Within DFT-r2SCAN, a neutral Si vacancy defect in V2Ti2SiC3 (space group P63/mmc) is found to have a change of the net moment by a vacancy of 0.00 μB.

A neutral Ni vacancy in Ni15Ti4O24 (space group P-3m1) was studied in r2SCAN+U, where its change of the net moment by a vacancy equals 0.00 μB.

Within r2SCAN+rVV10, a neutral Te vacancy defect in hexagonal gallium monotelluride (space group P63/mmc) is found to have a change of the net moment by a vacancy of 0.00 μB.

Within DFT-r2SCAN, a neutral O vacancy defect in Ir2Sr3O9 (space group R-3c) is found to have a change of the net moment by a vacancy of 0.00 μB.

Within DFT-r2SCAN, a neutral Cu vacancy in Ca2CuAg (space group Amm2) is found to have a change of the net moment by a vacancy of 0.00 μB.

A neutral Au vacancy defect in Zn2AuGd (space group Cmcm) was studied in DFT-r2SCAN, where its change of the net moment by a vacancy equals 0.26 μB.

A neutral Se vacancy in Cd2GeSe4 (space group I-4) was studied in r2SCAN+rVV10, where its change of the net moment by a vacancy equals 0.00 μB.

Within DFT-r2SCAN, a neutral Al vacancy defect in Al7Ag4 (space group C2/m) is found to have a change of the net moment by a vacancy of 0.00 μB.

Within r2SCAN+rVV10, a neutral Ag vacancy defect in VAgRb2Se4 (space group Fddd) is found to have a change of the net moment by a vacancy of 0.00 μB.

Within DFT-r2SCAN, a neutral O vacancy defect in Ir6Sr4O19 (space group I23) is found to have a change of the net moment by a vacancy of 2.91 μB.

A neutral Cu vacancy defect in AgCu2Sc3 (space group P4/mmm) was studied in r2SCAN+rVV10, where its change of the net moment by a vacancy equals 0.00 μB.

A neutral Te vacancy in Cd2ZnTe3 (space group Cc) was studied in r2SCAN+rVV10, where its change of the net moment by a vacancy equals 0.00 μB.

Within DFT-r2SCAN, a neutral Cu vacancy in LaCuS2 (space group P21/c) is found to have a change of the net moment by a vacancy of 0.00 μB.

Within DFT-r2SCAN, a neutral Pt vacancy in Li2Pt3Si (space group R-3m) is found to have a change of the net moment by a vacancy of 0.00 μB.

A neutral Nb vacancy defect in ZnPt2Nb (space group I4/mmm) was studied in DFT-r2SCAN, where its change of the net moment by a vacancy equals -1.95 μB.

A neutral O vacancy defect in triclinic cupric tungstate (space group P-1) was studied in r2SCAN+U, where its change of the net moment by a vacancy equals 0.67 μB.

A neutral O vacancy defect in 3C-IrSrO3 was studied in DFT-PBEsol, where its change of the net moment by a vacancy equals 0.00 μB.

A neutral Ni vacancy defect in Ni12Fe17 (space group I-43m) was studied in DFT-r2SCAN, where its change of the net moment by a vacancy equals -0.11 μB.

Within r2SCAN+rVV10, a neutral Bi vacancy defect in Sn4Bi2Se7 (space group C2/m) is found to have a change of the net moment by a vacancy of 0.00 μB.

A neutral Te vacancy defect in CuSbTe (space group C2/m) was studied in r2SCAN+rVV10, where its change of the net moment by a vacancy equals 0.00 μB.

Within DFT-r2SCAN, a neutral Se vacancy in ZnAl2Se4 (space group I-4) is found to have a change of the net moment by a vacancy of 0.00 μB.

Within DFT-r2SCAN, a neutral O vacancy defect in LiNbO3-type lithium metatantalate is found to have a change of the net moment by a vacancy of 0.00 μB.

A neutral Ag vacancy defect in GaInCuAgTe4 (space group I-4) was studied in DFT-r2SCAN, where its change of the net moment by a vacancy equals 0.00 μB.

A neutral Al vacancy defect in 211 MAX phase chromium aluminium carbide was studied in DFT-PBEsol, where its change of the net moment by a vacancy equals 0.00 μB.